Calculated properties

Q: What does optB88-vdW//rev-vdW-DF2 give for the reaction Ru(C2H5)Cp(CO)2(g) + 6 H2(g) + NH3(g) → Ru(s) + HCN(g) + 2 CO(g) + 6 CH4(g) (remark: this method missed its lab check, putting depositions too far uphill)?
A: The ΔE$_{elec}$ of reaction is -2.59 eV, the ΔG$_{rxn}$ (200 °C, each gas at 1 bar) is -3.14 eV, the ΔG$_{rxn}$ (300 °C, each gas at 1 bar) is -3.38 eV and the ΔG$_{rxn}$ (400 °C, each gas at 1 bar) is -3.60 eV.

Task: estimate the r2SCAN+rVV10//rev-vdW-DF2 result for the molybdenum film growth reaction MoO$_{2}$I$_{2}$(g) + 3 CH$_{3}$CH(CH$_{3}$)OH(g) → Mo(s) + 3 CH$_{3}$C(CH$_{3}$)O(g) + 2 H$_{2}$O(g) + 2 HI(g) (remark: this method missed its lab check, putting depositions too far uphill).
Answer: ΔE$_{elec}$ of reaction 2.98 eV, ΔG$_{rxn}$ (200 °C, each gas at 1 bar) 0.31 eV, ΔG$_{rxn}$ (300 °C, each gas at 1 bar) -0.15 eV and ΔG$_{rxn}$ (400 °C, each gas at 1 bar) -0.62 eV